formula, symmetry, case, method, remark, result
orthorhombic CuGaO2 (copper gallium oxide), "Pna2_1, #33", "biaxial ε∥ = -1%, (100) plane", DFT (PBEsol), -, maximum first-shell bond length around oxygen 1.945 Å; out-of-plane strain ε⊥ for the (100) orientation 1.279 %
monoclinic Mn5 O12 Sb1, "C2/m, #12", "biaxial ε∥ = +3.6%, (001) plane", PBE+D3(BJ), -, maximum first-shell bond length around oxygen 2.070 Å; out-of-plane strain ε⊥ for the (001) orientation -3.288 %
monoclinic Cu7 In1 O4, "C2/m, #12", "biaxial ε∥ = -2%, (100) plane", DFT (PBEsol), -, maximum first-shell bond length around oxygen 1.853 Å; out-of-plane strain ε⊥ for the (100) orientation 3.570 %
orthorhombic Cr3 Mo1 O8, "Cmmm, #65", at a pressure of 6 GPa, DFT (PBE), -, maximum first-shell bond length around oxygen 1.965 Å; volumetric change -2.607 %
NaO, Immm, -1.2% biaxial strain in the (010) plane, DFT (PBE), -, maximum first-shell bond length around oxygen 1.541 Å; out-of-plane strain ε⊥ for the (010) orientation 0.734 %
orthorhombic LaVO3 (lanthanum vanadite), "Pnma, #62", "biaxial ε∥ = +1%, (001) plane", DFT (PBE), -, maximum first-shell bond length around oxygen 2.037 Å; out-of-plane strain ε⊥ for the (001) orientation -0.954 %
orthorhombic ordered Hf0.25Zr0.5Ti0.25O2, "Pmm2, #25", -, DFT (PBEsol), -, maximum first-shell bond length around oxygen 2.608 Å
orthorhombic Hf2 K1 O6 Sc1, "Amm2, #38", at a pressure of 10 GPa, r2SCAN meta-GGA, -, maximum first-shell bond length around oxygen 2.207 Å; volumetric change -5.672 %
orthorhombic Ba1 Cu1 O3 Sr1, "Imm2, #44", "biaxial ε∥ = -1.5%, (001) plane", DFT (PBEsol), -, maximum first-shell bond length around oxygen 1.986 Å; out-of-plane strain ε⊥ for the (001) orientation 1.054 %
GeSi2O6, C222, +1% biaxial strain in the (100) plane, DFT (PBEsol), -, maximum first-shell bond length around oxygen 1.735 Å; out-of-plane strain ε⊥ for the (100) orientation -0.974 %
orthorhombic ordered Ca0.5Sr0.5TiO3, "Pmm2, #25", "biaxial ε∥ = -0.5%, (001) plane", DFT (PBE), -, maximum first-shell bond length around oxygen 1.962 Å; out-of-plane strain ε⊥ for the (001) orientation 1.178 %
monoclinic SiO2 (silica), "C2, #5", "biaxial ε∥ = +1%, (001) plane", DFT (PBE), -, maximum first-shell bond length around oxygen 1.654 Å; out-of-plane strain ε⊥ for the (001) orientation -0.760 %
orthorhombic ordered Ge0.25Si0.75O2, "Cmmm, #65", "biaxial ε∥ = +2.4%, (001) plane", DFT (PBEsol), -, maximum first-shell bond length around oxygen 1.955 Å; out-of-plane strain ε⊥ for the (001) orientation -1.196 %
orthorhombic Na1 O6 Sr1 Ta2, "Cmmm, #65", -, DFT-LDA, -, maximum first-shell bond length around oxygen 1.993 Å
gamma-tellurium dioxide, -, "biaxial ε∥ = -1.5%, (001) plane", DFT (PBE), -, maximum first-shell bond length around oxygen 2.101 Å; out-of-plane strain ε⊥ for the (001) orientation 0.897 %
CdInAlO4, Imma, +1.5% biaxial strain in the (001) plane, DFT (PBE), -, maximum first-shell bond length around oxygen 2.235 Å; out-of-plane strain ε⊥ for the (001) orientation -1.768 %
pseudobrookite-type magnesium dititanate, -, -, DFT (PBE), -, maximum first-shell bond length around oxygen 2.065 Å
monoclinic ordered Zr0.25Ti0.75O2, "C2/m, #12", at a pressure of 3 GPa, DFT-LDA, -, maximum first-shell bond length around oxygen 2.059 Å; volumetric change -1.236 %
orthorhombic Hf1 Nb2 O9 Pb3, "Cmmm, #65", "biaxial ε∥ = +2%, (100) plane", DFT-LDA, -, maximum first-shell bond length around oxygen 2.057 Å; out-of-plane strain ε⊥ for the (100) orientation -2.325 %
orthorhombic Na2SiO3 (sodium metasilicate), "Cmc2_1, #36", "biaxial ε∥ = +2%, (010) plane", DFT (PBEsol), -, maximum first-shell bond length around oxygen 1.697 Å; out-of-plane strain ε⊥ for the (010) orientation -1.639 %
Sn5O6, P21/c, +3.6% uniaxial strain along [001], rev-vdW-DF2, -, maximum first-shell bond length around oxygen 2.152 Å; mean lateral strain ε_lat -1.319 %
orthorhombic ordered Sn0.5Si0.5O2, "Cmmm, #65", uniaxial [001] strain of +0.5%, DFT (PBE), -, maximum first-shell bond length around oxygen 2.296 Å; mean lateral strain ε_lat -0.155 %
orthorhombic ordered BaZr0.5Ti0.5O3, "Pmm2, #25", at a pressure of 3 GPa, DFT (PBE), -, maximum first-shell bond length around oxygen 2.125 Å; volumetric change -2.135 %
orthorhombic GeO (germanium monoxide), "Cmc2_1, #36", at a pressure of 2 GPa, rev-vdW-DF2, -, maximum first-shell bond length around oxygen 2.000 Å; volumetric change -6.187 %
monoclinic Ag1 Ga1 O4 Zn2, "P2/m, #10", at a pressure of 2 GPa, DFT (PBEsol), -, maximum first-shell bond length around oxygen 2.253 Å; volumetric change -1.295 %
Sr2HfSnO6, I4/m, +2% uniaxial strain along [110], DFT-LDA, doubtful, maximum first-shell bond length around oxygen 2.078 Å
β′-molybdenum trioxide, "P2_1/c, #14", "biaxial ε∥ = +0.5%, (001) plane", DFT (PBEsol), -, maximum first-shell bond length around oxygen 1.909 Å; out-of-plane strain ε⊥ for the (001) orientation -0.121 %
monoclinic Cd3 Ge1 In2 O8, "Cm, #8", "biaxial ε∥ = +0.75%, (001) plane", DFT (PBE), -, maximum first-shell bond length around oxygen 2.264 Å; out-of-plane strain ε⊥ for the (001) orientation -1.177 %
orthorhombic Ag3 Li1 O2, "Ibam, #72", -, DFT (PBE), -, maximum first-shell bond length around oxygen 2.150 Å
WVO4, Cmmm, +0.5% uniaxial strain along [010], DFT (PBE), -, maximum first-shell bond length around oxygen 2.027 Å; mean lateral strain ε_lat -0.086 %
monoclinic O6 Si2 Ti1, "C2, #5", "biaxial ε∥ = -1%, (100) plane", DFT (PBEsol), -, maximum first-shell bond length around oxygen 1.807 Å
Cs2PbO3, Cmc21, -1% uniaxial strain along [001], DFT (PBE), -, maximum first-shell bond length around oxygen 2.220 Å; mean lateral strain ε_lat 0.239 %